Calculated properties

Within scalar-relativistic MP2, a neutral Ga atom interacting with a neutral Y atom in vacuum (lowest state found, head-on (180° c.m. scattering), c.m. energies) (remark: not checked against measurements) is found to have a turning-point distance for a collision energy of 1 eV of 2.108 Å, a turning-point distance for a collision energy of 3 eV of 1.930 Å, a turning-point distance for a collision energy of 10 eV of 1.647 Å, a turning-point distance for a collision energy of 30 eV of 1.373 Å, a turning-point distance for a collision energy of 100 eV of 1.078 Å and a turning-point distance for a collision energy of 300 eV of 0.829 Å.

Within HSE06, Pca2_1 ZrO2:Ge with 6.25% Ge on the cation sublattice and 3.12% uncompensated O vacancies on the O sublattice (zero stress, one Zr30Ge2O62 special quasirandom structure (SQS)) (remark: not checked against measurements) is found to have a computed VBM–CBM gap (counting any defect levels) of 3.73 eV.

Ni adatom on free-standing 1H-TaS2 monolayer with a Ta monovacancy was studied in r2SCAN+rVV10 on rev-vdW-DF2 geometries (remark: not checked against measurements; leaving the opening costs more; noisy, as this method makes the sheet falsely magnetic), where its barrier to cross the sheet from its landing position equals 0.27 eV and its energy barrier for passing through the monolayer from its lowest-energy site equals 0.38 eV.

the intermediate in the aqueous cleavage of the Si-O bond of Si(OSiH3)F2-OSiH3 (a cluster model of SiO2) by H2O2 (keeping its O-O bond) (3 further explicit waters, etchant at 1 mol/L, associative path; at this point: adduct) was studied in B3LYP-D4/C-PCM, where its length of the Si–O bond to the leaving group equals 1.668 Å.

The reaction Si-C + H2O → Si-OH + H-C of one molecule with one Si-C bond in a-SiCN:H (21 at.% H, Si46N32C26H28) (at one 1.92 Å bond picked for a low transition state, with the attacked Si bonded to 1 H, 1 N and 2 C, and the leaving C to 1 H and 3 Si at angles of 97°, 112° and 133° to the bond) was studied in r2SCAN+rVV10 (remark: this method missed its lab check on reaction energies; the glass is a bond-switching model; this glass's gap and easiest reactions may be those of defects), where its ΔE_rxn (vs. free molecule + empty glass, negative = favourable) equals -1.27 eV.

A C atom (bonded to 3 H and C) of intact adsorbed EtCOOH on bare (001) surface of C54-TiSi2 (0.64 nm⁻² coverage) was studied in RPBE ΔSCF on r2SCAN+rVV10 geometries (remark: not checked against measurements; the thin slab distorts; the surface is metastable, as it has a lower form; a bond of the surface opens), where its C 1s core-level shift vs. C bonded to 3 H and C in gaseous propanoic acid (adsorbate-free surface work function added) equals -1.84 eV.

Within PBE0-D3(BJ), gaseous BiEt2 is found to have a Bi-C bond length (central atom to ligand) of 2.269 Å, an IAO partial charge of the central Bi atom of 0.41 e and an atoms-in-molecules (AIM) charge of the central Bi atom of 0.58 e.

Within r2SCAN, a nitrogen substitutional on arsenic (N_As) in zinc-blende gallium(III) arsenide (charge 0, atom: As with 4 Ga at 2.45 to 2.50 Å, 3.9 Å from the defect) is found to have a ground-state partial charge on arsenic from Bader analysis of -0.67 e and a change in As Bader charge relative to the perfect crystal of 0.00 e.

Within RPBE//rev-vdW-DF2, N2(ads) on (Co,Si)-terminated CoSi(100) (Si precoverage = 15.4 atoms/nm²) (surface cell area 1.17 nm²) (remark: the same calculation in rev-vdW-DF2 missed its lab check on clean surfaces; it binds differently on the clean surface) is found to have a change in adsorbate binding energy from the clean surface (positive = weakened, negative = strengthened) of 0.66 eV.

the electron-induced heterolytic cleavage GaH2Br → GaH2⁺ + Br⁻ in the gas phase was studied in B2GP-PLYP-D3(BJ)//ωB97X-D3(BJ) (remark: not checked against measurements), where its thermochemical threshold E_th(0 K) equals 7.69 eV.

An In atom (bonded to 5 O; 3.77 Å from the defect) at an O vacancy (charge +2; the missing O was bonded to 1 In, 1 Ga and 1 Zn; nearest metals Ga at 1.9 Å, In at 2.1 Å, Zn at 2.3 Å, Zn at 3.2 Å and Zn at 3.3 Å) in In-Ga-Zn oxide (amorphous, 1:1:4 metal atomic ratio) was studied in HSE06 on r2SCAN geometries (remark: such values missed their lab check, which had only other elements; a learned potential made the glass; includes a lasting rearrangement of the glass), where its quadrupole coupling constant C_Q of ¹¹⁵In equals 211 MHz.

Within B2GP-PLYP-D3(BJ)//ωB97X-D3(BJ), gaseous GeCl4(PMe3) (name: tetrachloro(trimethylphosphine)germanium) (remark: not checked against measurements) is found to have an IE_v of 9.44 eV, an adiabatic IP (cation fragments into a weakly bound complex) of 7.55 eV, a VEA of 0.60 eV, an AEA of 1.68 eV and a VDE (anion) of 2.74 eV.

the aqueous oxidation of the Ge-Ge bond of Ge(GeH3)(OH)2-GeH3 (a cluster model of germanium) by ClO⁻ (3 further explicit waters, etchant at 1 mol/L, multistep oxidation) was studied in ωB97M-V/SMD//B3LYP-D4 (remark: this method missed its lab check; ωB97M-V's barriers for Ge and SiGe are far above those from measured etch rates), where its gas-phase electronic contribution to ΔG‡ at 25 °C equals -68.0 kJ/mol, its continuum solvation component of the Gibbs free energy barrier at 25 °C equals 76.3 kJ/mol, its ΔZPE‡ at 25 °C equals 13.5 kJ/mol, its thermal enthalpy component of the free energy barrier at 25 °C equals -4.5 kJ/mol and its -TΔS term in the Gibbs free energy barrier at 25 °C equals 68.1 kJ/mol.

a near-interfacial O-DB (backed by 2 Al, H added) in the amorphous Al2O3/1L-MoS2 stack (within non-crystalline Al2O3, 2.0 Å from interface no. 2) was studied in HISS (remark: one site in one model; the defect moves or rebonds away from this site; a lower structure may be missing; a lower state of another sort isn't counted; not checked against measurements), where its binding energy (positive if bound) relative to a free H atom (Fermi level at the VBM of monolayer MoS2) equals 4.93 eV.

Within r2SCAN, interstitial B in the coincidence interface between Ta-terminated WC-type TaN(0001) and Si-terminated CoSi2(111) (lowest-energy interstitial position, area per solute 0.86 nm², commensurate at 7:12 surface cells, twist angle of 10.9°, in-plane strains of -2.2% and -2.2% in TaN) (remark: not checked against measurements; an idealized interface, with no sites tried inside the TaN) is found to have a segregation energy from the CoSi2 lattice interior, interstitial reference site (negative = stable segregation) of -2.63 eV.

Within DD-PBE0, the nitrogen-on-oxygen substitutional defect in amorphous indium-gallium-zinc oxide (In:Ga:Zn molar ratio of 4:2:3) (oxygen site, original nearest neighbors: Zn 1.94 Å, In 2.12 Å, In 2.24 Å, In 2.28 Å) (remark: a learned potential made the glass; not checked against measurements, and a related check on crystals missed; one site in one model) is found to have a trap depth E_c − E_t (+1/-1) of 1.17 eV and a trap level E_t − E_v (+1/-1) of 1.78 eV.